Task: estimate the r²SCAN+rVV10 result for an O vacancy with added 2 F near the interface of amorphous Al2O3 on SnO(001) (2.7 Å into the SnO from interface 1) (remark: one site in one model; includes a wider rearrangement of the stack; a lower state of another sort isn't counted; its depth differs with its charge; not checked against measurements).
Answer: passivation reaction energy (negative if exothermic) exchanging atoms with F2 molecules (Fermi level at mid-gap of SnO) -7.64 eV and passivation reaction energy (negative if exothermic) from 2 HF, releasing H2 (Fermi level at mid-gap of SnO) -2.01 eV

Task: estimate the r²SCAN with HSE06 band edges result for a Pt-on-Zr substitution in ordered PbZr$_{0.5}$Ti$_{0.5}$O$_3$ [R3m, rhombohedral] (remark: spin-orbit coupling matters here, and is left out; less sure for a partly filled d or f shell; may be too deep; a charge may not be stable; the host's gap is unsure).
Answer: transition level above valence band (+3/+2) 0.43 eV and transition level below conduction band (+3/+2) 3.45 eV

Task: estimate the harmonic transition-state theory on optB88-vdW//rev-vdW-DF2 result for Si$_2$Cl$_6$ decomposition (Si$_2$Cl$_6$* → 2 SiCl$_3$*) on Co/Si-terminated CoSi(100) predosed with 3.4 CO per nm² (1.17 nm² cell) (remark: the same calculation in rev-vdW-DF2 missed its lab check on clean surfaces' barriers; only an estimate, as no saddle converged; may be too fast, as any rise to the separated fragments isn't counted).
Answer: log10 of the forward rate constant in s⁻¹ (200 °C) 3.0, log10 of the forward rate constant in s⁻¹ (300 °C) 4.7 and log10 of the forward rate constant in s⁻¹ (400 °C) 5.9

Q: What does DD-PBE0 on HSE06 geometries give for the complex formed by an Al-on-Hf substitution and H in an interstitial position in ordered Hf$_{0.5}$Zr$_{0.5}$O$_2$ [Pc, monoclinic] (polar orthorhombic phase, Hf and Zr in alternate (001) planes, charge +1, spin 1/2, about C1 symmetry, nucleus: H with 1 O at 0.98 Å and 1 Zr at 2.45 Å, part of the defect, 3.08 Å from the atom with the most spin) (remark: a lower, rearranged state exists)?
A: The isotropic ¹H hyperfine coupling a is 1.17 MHz, the axial ¹H hyperfine coupling b (A∥ = a + 2b) is 4.36 MHz and the net spin on the atom (in its Voronoi cell) is 0.005 electrons.

Task: estimate the HSE06+D3(BJ)//r²SCAN+rVV10 result for Ru6 cluster adsorbed on monolayer MoTe$_2$ (lowest form found, unreacted with the surface) (remark: the same calculation in r2SCAN+rVV10 missed its lab check; an atom lies within the surface; includes the cost of raising sunken adatoms to the surface; rests on an intact structure that is metastable against reacting with the surface; the program warned about an electronic state; its magnetic state differs between methods).
Answer: binding energy per atom against isolated adatoms (positive if bound) -0.42 eV

Task: estimate the HSE06 result for an Au-on-Mg substitution in ordered Mg$_{0.75}$Cd$_{0.25}$Te [P-43m, cubic] (an ordered alloy) (remark: spin-orbit coupling matters here, and is left out; less sure for a partly filled d or f shell; the host's gap may be too narrow).
Answer: transition level above valence band (+1/0) 0.24 eV, transition level below conduction band (+1/0) 2.51 eV, transition level above valence band (0/-1) 0.82 eV and transition level below conduction band (0/-1) 1.93 eV

Q: What does ωB97M-V/SMD//B3LYP-D4 give for the aqueous cleavage of the Si-Ge bond of Si(OH)-Ge at a corner of a ten-atom cage cut from silicon and capped with H, as on a (111) face, with Si elsewhere (a cluster model of SiGe) by water (3 further explicit waters, in pure water, direct path with no adduct) (remark: this method missed its lab check; in ωB97M-V/SMD it lies below a neighboring minimum, so is no barrier from that side)?
A: The Gibbs energy of the first transition state relative to the separated reactants (Si-O forms, Si-Ge breaks and H transfer, 25 °C) is 63.7 kJ/mol.

Task: estimate the HSE06 on r²SCAN+rVV10 geometries result for 2H-phase MoTe$_2$ (P63/mmc) with 6.25% substitution of Sb for Te (dopant density 1.6×10²¹ cm⁻³) (bulk layered crystal, periodic array of neutral dopants, at the undoped r2SCAN+rVV10 lattice, no spin-orbit coupling) (remark: not checked against measurements; its carriers are neither clearly free nor bound).
Answer: energy of the conduction valley at K relative to the band edge (undoped host) 0.175 eV, change on doping in the energy of the conduction valley at K relative to the band edge 0.009 eV and depth of the valence valley at K below the valence band edge (undoped host) 0.054 eV

Task: estimate the r²SCAN molecular dynamics result for the recoil ejection of MoF from the surface of monolayer of MoS2, then modified (S replaced by F: 2.9 per nm²) (kick along the outward normal to the group MoF as a whole with ligands that it shared with its neighbours, which has 5 Mo-S and 1 F-Mo bonds to the surface and whose Mo lies 1.53 Å below the highest atom, 1.40 nm² cell at 0 K, one trajectory after a recoil of 14.24 eV).
Answer: force pulling the MoF back (at 117.69 fs) 1.76 eV/Å, force pulling the MoF back (at 142.1 fs) 1.82 eV/Å, force pulling the MoF back (at 168.25 fs) 1.33 eV/Å, force pulling the MoF back (at 204.14 fs) 0.77 eV/Å and force pulling the MoF back (at 249.91 fs) 0.32 eV/Å

Q: What does rev-vdW-DF2 give for the band of the Si-Cl stretch of Cl bonded to Si (mixed with the skeletal bend at Si bonded to Cl, two O and Si; the lower in wavenumber of 2 such; one mode per cell) at the reacting site after the step O-H* + O-Si(SiCl3)Cl2* → (O)2Si(SiCl3)Cl* + HCl (earlier: Si2Cl6 binds at O-H and loses Cl as HCl; SiCl3 = trichlorosilyl) on InGaZnO$_4$ (amorphous, surface OH: 6.9 nm⁻²) (1.2 nm² cell) (remark: such values missed their lab check in r2SCAN+rVV10; one small patch, and a learned potential made the glass; the product may have lower forms)?
A: The harmonic wavenumber is 440 cm-1.

Task: estimate the r²SCAN+rVV10 result for an antipolar Pbca HfO$_2$ (211) slab in vacuum (5 cation layers) (indexed on a 10.0 × 5.2 × 5.0 Å cell, with 4 × (O replaced by NH) on each face per 89 Å² cell) (remark: not checked against measurements; sensitive to the arrangement of H; the k-mesh can miss a band edge).
Answer: ionisation energy (mean of both faces) 5.78 eV, electron affinity (mean of both faces) 1.78 eV and theoretical band gap (counting any surface states) 4.00 eV

Q: What does optB88-vdW//rev-vdW-DF2 give for CH$_3$CH(CH$_3$)NC(CH$_2$)NC(CH$_3$)CH$_3$* → CH$_3$CH(CH$_3$)NC(CH$_2$)NC(CH$_2$)CH$_3$* + H* on η2-CuAl(001) (Al/Cu-terminated, axis convention b < c < a) (remark: the same calculation in rev-vdW-DF2 missed its lab check; the barrier may be far too high, as the path may not begin at the reactant's lowest pose)?
A: The activation barrier from the adsorbed reactant is 0.80 eV.

Task: estimate the r2SCAN result for diffusion of interstitial Sb in Nb$_2$N [P-31m, trigonal] (remark: not checked against measurements; a lower, disordered structure isn't counted).
Answer: migration barrier (within the (001) plane) 0.99 eV, migration barrier (in all three dimensions) 2.15 eV, solution energy at the highest saddle (against bulk Sb) 8.93 eV, energy of the true interstitial above the lowest form, where it takes a host atom's site 0.44 eV and migration barrier as a true interstitial, never resting on a host atom's site 0.55 eV

Task: estimate the transition-state theory on r²SCAN+rVV10 result for a single V adatom on Cu(110) (remark: this method missed its lab check on barriers; the adatom is metastable, as it's lower once it enters or rearranges the surface).
Answer: rate per path of hopping in the second easiest direction (25 °C) 1.3e-10 s⁻¹, rate per path of hopping in the second easiest direction (100 °C) 4.4e-06 s⁻¹, rate per path of hopping in the second easiest direction (250 °C) 0.65 s⁻¹ and rate per path of hopping in the second easiest direction (400 °C) 470 s⁻¹

Q: What does r²SCAN with HSE06 band edges give for Mn in an interstitial position in WO$_3$ [P2$_1$/c, monoclinic] (remark: a lower state may be missing; a further charge may be stable)?
A: The highest stable charge is 7 e and the lowest stable charge is 1 e.

Q: What does a mean-field microkinetic model on r²SCAN+rVV10//rev-vdW-DF2 (worse than guessing on published processes) give for thermal atomic layer deposition of RhSi on Si-terminated MnP-type RhSi(011) (b < a < c) using Rh(acac)3 followed by SiH$_3$Cl (doses: 10 Pa for 2 s then 100 Pa for 10 s, with 5 s purges, acac: acetylacetonate) (remark: this model missed its lab check; growth from the precursor alone may be false; the model has no sink for the precursor's carbon, so any that stays limits growth; some by-products' volatility is assumed; no growth of RhSi, with solid C favoured; that may be false, as this functional puts deposition too far uphill)?
A: The net Rh growth per cycle (200 °C) is 0.00 atoms/nm² and the net Si growth per cycle (200 °C) is 0.00 atoms/nm².